First-principles data

Within GGA-PBEsol, In5N2P3 (No. 8) is found to have a K0 of 84 GPa.

N substituting for O in a sheet of H2O6P2Zr (1/18 substitution) was studied in HSE, where its energy of substitution equals 5.3 eV.

Within GGA-PBEsol, a neutral vacant Ca site in CaRh3GaGe (calcium rhodium gallium germanide) (No. 187) (36-atom cell, μi = μi(pure element)) is found to have an E_f of 4.2 eV.

Cd substituting for Zn (site 1 of 3) in Sr2Ag3Zn4Sn (C222) (1 in 12) was studied in GGA-PBEsol, where its DOS near EF (about ±0.4 eV) equals 0.451 states/eV per atom.

Within HSE, the (11-20) surface of Mg2HgZnS4 (P3m1) (8.0 Å film) is found to have a mean nearest-neighbour distance of 2.370 Å, a separation of the film's two opposite outermost atomic planes of 6.828 Å and a minimum atomic pair distance r_min of 2.251 Å.

Within HSE, a neutral vacant Cd site (next to 1 Se and 3 Te) in ordered Cd0.6Hg0.4Se0.4Te0.6 (No. 8) (30-atom cell, μi = μi(pure element)) (remark: doubtful: it includes the strain energy of another functional's geometry) is found to have an E_f of 3.5 eV.

Ba3Sr3Ta2N6 (Pm) was studied in HSE, where its average volume per atom equals 22 Å3/atom.

Within HSEsol, a freestanding sheet of La2PbI2 (lanthanum lead iodide) (No. 166) (1-layer) is found to have an ionisation energy of 4.6 eV.

Within SCAN+rVV10, Ca3IrIn3Ge2 (calcium iridium indium germanide) (No. 189) is found to have a calculated band gap of 0.0 eV.

HfTiGa4Al6 (I-42m) was studied in r2SCAN+D3(BJ)-ATM, where its DOS near EF (about ±0.4 eV) equals 0.382 states/eV per atom.

A (010) slab of VAu intermetallic (No. 11) (d_slab = 8.2 Å) was studied in PBEsol+D3(BJ)-ATM, where its surface energy σ equals 2.4 J m-2.

Within r²SCAN, Lu substituting for Sc (4-fold site) in Sc2CrC2 (C2/m) (1 in 12) is found to have a lattice parameter a of 10.26 Å, a b-axis length of 4.714 Å, a c lattice constant of 6.253 Å, a ⟨d⟩ from the doped site to its 4 NNs of 2.383 Å and a ΔV_atom/V_atom of 0.917 %.

Within DSH, a neutral vacant Y site (site 1 of 2) in SrY2Te4 (strontium yttrium telluride) (No. 10) (28 atoms/cell) (remark: doubtful) is found to have a total spin magnetic moment of the cell of 1 μ_B and a maximum spin magnetic moment on a single atom of 0.143 μ_B.

Within GGA-PBEsol, Bi substituting for Te (next to 2 Cd and 2 Zn) in ordered Cd0.25Zn0.75Se0.5Te0.5 (No. 38) (1/8 substitution) (remark: doubtful: the moment doesn't fit the electron count, so bands are partly filled on this k-mesh) is found to have a total spin magnetic moment of the cell of 0.630 μ_B and a maximum spin magnetic moment on a single atom of 0.126 μ_B.

A (001)-oriented slab of YS (yttrium sulfide) (about 11 Å thick, with gadolinium in place of the outermost yttrium) was studied in HSE12s, where its calculated band gap equals 0.0 eV.

Within HSE, a neutral vacant C site (site 2 of 3) in ordered Zr0.25Ti1.75C (No. 6) (36 atoms/cell) is found to have a DOS near EF (about ±0.4 eV) of 0.506 states/eV per atom.

C3Si2W(010) (No. 44) (d_slab = 19.1 Å) was studied in HISS, where its calculated band gap equals 0.0 eV.

Within PET-OMAD-S (machine-learned potential), RuPt5Pd4 intermetallic (No. 123) is found to have a shear modulus (VRH average) of 75.69 GPa, an aggregate Young's modulus Y (VRH) of 205.8 GPa, an elastic stiffness constant C11 of 383.8 GPa, an elastic stiffness constant C12 of 154.9 GPa, an elastic stiffness constant C13 of 204.2 GPa and an elastic stiffness constant C33 of 306.5 GPa.

Within GGA-PBEsol, a (010) slab of Y2PdAuAl4 intermetallic (No. 38) (d_slab = 10.9 Å) is found to have a DOS near EF (about ±0.2 eV) of 0.432 states/eV per atom.

A (11-20) slab of TaTiSi2 (tantalum titanium silicide) (No. 166) (d_slab = 3.6 Å) was studied in r²SCAN, where its surface energy σ equals 1.9 J m-2.

Within GGA-PBEsol, SrPd2As3P (Imm2) is found to have a formation energy of -0.5 eV/atom.

A neutral O interstitial in Cr2Rh3 (I4/mmm) (25-atom cell, Cr-rich) was studied in GGA-PBEsol, where its E_f equals -1.4 eV.

Within GGA-PBEsol, MnP-type PtSi(001) (d_slab = 11.8 Å) is found to have a DOS near EF (about ±0.2 eV) of 0.289 states/eV per atom.

Within r²SCAN, a neutral Sb vacancy in La4SnSb2 (I-42d) (28-atom cell) is found to have an avg. 1NN radial relaxation around the defect (+ outward, − inward) of 0.044 Å and a maximum displacement of a host atom from its unrelaxed position of 0.108 Å.